Simulation summary

[PBEsol] α-cristobalite SiO2(101) with 4.9 single silanols per nm², band of the Mo-Cl stretch of Cl bonded to Mo (one mode per cell) at the reacting site after the step O-MoCl3(OH)* + H2O → O-MoCl2(OH)2* + HCl (earlier: MoCl5 binds at O-H and loses Cl as HCl, then H2O replaces the grafted group's Cl with OH, releasing HCl), 1.6 nm² cell (remark: not checked against measurements; the product may have lower forms): IR band intensity per simulation cell (electric field along the surface normal) = 22 km/mol